Formula  Method  Remark  Transition-state enthalpy at 298 K (relative to the separated reactants, singlet path, step 1 of 2) [kJ/mol]
gas-phase metathesis WCl6 + Al(N(CH3)2)3 → W(N(CH3)2)Cl5 + Al(N(CH3)2)2Cl  PBE0-D3(BJ)//ωB97X-D3(BJ) (ωB97X-V for some structures)  not checked against measurements  -9.6
the gas-phase ligand exchange RuOF4 + Al(CH3)2Cl → RuOClF3 + Al(CH3)2F  r2SCAN-D4//ωB97X-D3(BJ)  not checked against measurements  -54.7